| formula | space group | case | theory | result |
|---|---|---|---|---|
| CdIn₃AsSe₄ | R3m, no. 160 | - | an optimally tuned hybrid (PBE-based) | tuned share of exact exchange at short range 29.8 %; spread of the Wannier function that it's tuned on 2.69 Å² |
| PdCu3Zn2 | P4/mmm | - | DFT (r2SCAN) | net magnetic moment 0.0 μB per atom |
| Sr2GaNbO6 | Fm-3m | - | PBE0 | electronic permittivity 4.13; lowest optical vibration at Γ -94 cm⁻¹; highest vibration at Γ, with the longitudinal shift 868 cm⁻¹ |
| K₆O | I4/mmm, no. 139 | - | r2SCAN, from the optical spectrum | plasma energy of the free electrons 2.81 eV |
| CaW₄C₄ | I4/m, no. 87 | (121) surface plane | DFT-PBEsol | surface energy 2.2 J/m² |
| orthorhombic chromium orthovanadate | - | - | DFT (r2SCAN) | net magnetic moment 0.0 μB per atom |
| Be₃WN₄ | P4̄3m, no. 215 | - | DFT (r2SCAN) | formation energy -1.0 eV per atom |
| 3R-molybdenum(IV) sulfide | R3m, no. 160 | carriers: holes | a model fitted to full electron-phonon transport (PBEsol, on bands fitted to HSE06's) | best power factor with holes, as a mean over directions, by a model fitted to full matrix elements 30 μW/(cm K²) |